DFT results

formula, system, theory, remark, result
aqueous cleavage of the Si-O bond of Si(OH)2-O in the ring Si(OH)2O(SiH2O)3 (a cluster model of SiO2) by HF2⁻, "3 additional explicit water molecules, 1 M etchant, associative mechanism", ωB97M-V/SMD//B3LYP-D4, this method missed its lab check, "electronic complexation energy (reactant complex minus separated reactants) -52.8 kJ mol⁻¹; electronic energy of the first transition state (Si-F bond formation) relative to the separated reactants -36.2 kJ mol⁻¹; electronic energy of the adduct intermediate relative to the separated reactants -52.2 kJ mol⁻¹; relative electronic energy of transition state 2 (Si-O scission and H transfer, separated reactants as zero) -35.2 kJ mol⁻¹; electronic energy of the product complex relative to the isolated reactants -64.3 kJ mol⁻¹"
the aqueous cleavage of the Si-O bond of Si(CH3)3-OSi(OH)3 (a cluster model of a silylated oxide or low-k film) by H3PO4 with H3O⁺, "3 further explicit waters, etchant at 1 mol/L, its parts already together, direct path with no adduct", ωB97M-V/SMD//B3LYP-D4, this method missed its lab check, "electronic complexation energy (reactant complex minus separated reactants) -55.8 kJ mol⁻¹; electronic energy of the transition state relative to the separated reactants (Si-O forms, Si-O breaks and 2 H transfers) 26.7 kJ/mol; electronic energy of the product complex relative to the isolated reactants -54.0 kJ mol⁻¹"
the aqueous cleavage of the Si-Si bond of Si(SiH3)2(OH)-SiH3 (a cluster model of silicon) by water, "4 further explicit waters, in pure water, associative path", ωB97M-V/SMD//B3LYP-D4, this method missed its lab check, "electronic complexation energy (reactant complex minus separated reactants) -39.7 kJ mol⁻¹; electronic energy of the first transition structure (Si–O formation accompanied by 2 H transfers) measured from the reactants at infinite separation 39.1 kJ mol⁻¹; ΔE_el (separated reactants → INT1 adduct) 29.1 kJ mol⁻¹; ΔE_elec of the H-transfer transition state TS2 vs. separated reactants 42.2 kJ mol⁻¹; E_elec rel. to isolated reactants (2nd intermediate, adduct) 35.9 kJ mol⁻¹; electronic energy of the third transition state relative to the separated reactants (Si-Si breaks and H transfer) 51.9 kJ/mol"
splitting of the silicon model compound Si(OH)₃-SiH₃ at the Si-Si bond by the OH⁻ anion in water, "4 additional explicit water molecules, 1 M etchant, associative mechanism", ωB97M-V/SMD//B3LYP-D4, this method missed its lab check, electronic complexation energy (reactant complex minus separated reactants) -85.1 kJ mol⁻¹; electronic energy of the first transition state (Si-O bond formation) relative to the separated reactants -40.5 kJ mol⁻¹; electronic energy of the adduct intermediate relative to the separated reactants -73.4 kJ mol⁻¹; electronic energy of the second transition state relative to the separated reactants (Si-Si breaks and H transfer) -51.0 kJ/mol; electronic energy of the product complex relative to the isolated reactants -187.8 kJ mol⁻¹
the aqueous cleavage of the Si-N bond of Si(NH2)2F-NHSiH3 (a cluster model of silicon nitride) by water (helped by NH3), "3 further explicit waters, etchant at 1 mol/L, associative path", ωB97M-V/SMD//B3LYP-D4, this method missed its lab check, "electronic complexation energy (reactant complex minus separated reactants) -37.2 kJ mol⁻¹; E_el(TS1) − E_el(separated reactants) for Si–O bond formation with H transfer -23.1 kJ mol⁻¹; ΔE_el (separated reactants → INT1 adduct) -57.3 kJ mol⁻¹; ΔE_elec of the H-transfer transition state TS2 vs. separated reactants -43.4 kJ mol⁻¹; E_elec rel. to isolated reactants (2nd intermediate, adduct) -98.0 kJ mol⁻¹; electronic energy of the third transition state (hydrogen transfer) with respect to the separated reactants -72.3 kJ mol⁻¹"
aqueous-phase scission of the silicon–germanium bond in SiH₂(GeH₃)-GeH₃ (a molecular model for SiGe) by HCl, "extra explicit H2O: 3, etchant: 1 mol/L, preassociated, pathway: direct, no adduct", ωB97M-V/SMD//B3LYP-D4, this method missed its lab check, "electronic complexation energy (reactant complex minus separated reactants) -20.8 kJ mol⁻¹; E_el(INT, bond broken, new group on the center) − E_el(separated reactants) 72.8 kJ mol⁻¹; ΔE_elec of the H-transfer transition state TS2 vs. separated reactants 75.7 kJ mol⁻¹; electronic energy of the product complex relative to the isolated reactants -55.7 kJ mol⁻¹"
"aqueous Si(CH₂SiH₃)₂(OH)-CH₂SiH₃ + F⁻ reaction (Si-C cleavage, SiC or SiCO cluster model)", "3 additional explicit water molecules, 1 M etchant, associative mechanism", ωB97M-V/SMD//B3LYP-D4, this method missed its lab check, "electronic complexation energy (reactant complex minus separated reactants) -45.8 kJ mol⁻¹; electronic energy of the first transition state (Si-F bond formation) relative to the separated reactants -6.5 kJ mol⁻¹; electronic energy of the adduct intermediate relative to the separated reactants -14.1 kJ mol⁻¹; relative electronic energy of transition state 2 (Si-C scission and H transfer, separated reactants as zero) 78.3 kJ mol⁻¹; electronic energy of the product complex relative to the isolated reactants -107.3 kJ mol⁻¹"
F⁻-mediated splitting of Sn(OH)₃-OSn(OH)₃ (SnO₂ model cluster) at its Sn–O bond under aqueous conditions, "extra explicit waters: 3, etchant: 1 M, path: new group binds to the metal first", ωB97M-V/SMD//B3LYP-D4, "this method missed its lab check; includes the metal's uptake of water; the metal may hold too few waters; forms with a further bridge, which can be much lower, were left out", "electronic complexation energy (reactant complex minus separated reactants) -153.4 kJ mol⁻¹; electronic energy of the first transition structure (Sn–F formation accompanied by 2 H transfers) measured from the reactants at infinite separation -117.3 kJ mol⁻¹; electronic energy of the intermediate (bond intact, new non-water ligand on the metal) relative to separated reactants -145.3 kJ mol⁻¹; relative electronic energy of TS2 (Sn-O scission, separated reactants as zero) -139.7 kJ mol⁻¹; electronic energy of the product complex relative to the isolated reactants -163.5 kJ mol⁻¹"
aqueous cleavage of the Si-O bond of Si(OH)2-O in the ring Si(OH)2O(Si(OH)2O) (a cluster model of strained SiO2) by H3PO4, "3 additional explicit water molecules, 1 M etchant, associative mechanism", ωB97M-V/SMD//B3LYP-D4, this method missed its lab check, "electronic complexation energy (reactant complex minus separated reactants) -56.6 kJ mol⁻¹; ΔE_el (separated reactants → INT1 adduct) -68.8 kJ mol⁻¹; ΔE_elec of the H-transfer transition state TS2 vs. separated reactants -57.7 kJ mol⁻¹; E_elec rel. to isolated reactants (2nd intermediate, adduct) -68.7 kJ mol⁻¹; electronic energy of the third transition state relative to the separated reactants (Si-O breaks and 3 H transfers) -50.3 kJ/mol; electronic energy of the product complex relative to the isolated reactants -146.4 kJ mol⁻¹"
aqueous cleavage of the Si-Si bond of SiF-Si across the dimer of a nine-atom cage cut from Si(100) and capped with H (a cluster model of silicon) by HF, "3 additional explicit water molecules, 1 M etchant, associative mechanism", ωB97M-V/SMD//B3LYP-D4, this method missed its lab check, "electronic complexation energy (reactant complex minus separated reactants) -22.1 kJ mol⁻¹; E_el(TS1) − E_el(separated reactants) for Si–F bond formation with H transfer -2.9 kJ mol⁻¹; ΔE_el (separated reactants → INT1 adduct) -9.8 kJ mol⁻¹; electronic energy of TS2 (Si–Si bond cleavage) relative to separated reactants 12.7 kJ mol⁻¹; E_elec rel. to isolated reactants (2nd intermediate, bond broken, new group on centre) 8.5 kJ mol⁻¹; electronic energy of the third transition state (hydrogen transfer) with respect to the separated reactants 16.6 kJ mol⁻¹"
"aqueous reaction Si(NHSiH₃)F₂-NHSiH₃ + HF + H₃O⁺ (Si–N cleavage, silicon nitride cluster model)", associative route in 1 M pre-associated etchant with 3 extra explicit solvent waters, ωB97M-V/SMD//B3LYP-D4, this method missed its lab check, "electronic complexation energy (reactant complex minus separated reactants) -29.0 kJ mol⁻¹; ΔE_el (separated reactants → INT1 adduct) -51.1 kJ mol⁻¹; ΔE_elec of the H-transfer transition state TS2 vs. separated reactants -43.9 kJ mol⁻¹; E_elec rel. to isolated reactants (2nd intermediate, adduct) -87.9 kJ mol⁻¹; electronic energy of the third transition state (hydrogen transfer) with respect to the separated reactants -58.7 kJ mol⁻¹; ΔE_elec of the adduct intermediate Int3 vs. separated reactants -83.8 kJ mol⁻¹"
"aqueous Si(OSiH₃)₂(NH₂)-NHSiH₃ + H₃PO₄ reaction (Si–N cleavage, silicon oxynitride cluster model)", "3 additional explicit water molecules, 1 M etchant, associative mechanism", ωB97M-V/SMD//B3LYP-D4, this method missed its lab check, "electronic complexation energy (reactant complex minus separated reactants) -61.7 kJ mol⁻¹; electronic energy of the first transition state (Si-O bond formation) relative to the separated reactants -60.4 kJ mol⁻¹; ΔE_el (separated reactants → INT1 adduct) -96.2 kJ mol⁻¹; ΔE(TS2, 2 H transfers) relative to separated reactants -66.6 kJ mol⁻¹; E_elec rel. to isolated reactants (2nd intermediate, adduct) -105.1 kJ mol⁻¹; electronic energy change from the separated reactants to transition state 3 (Si-N bond dissociation) -82.5 kJ mol⁻¹"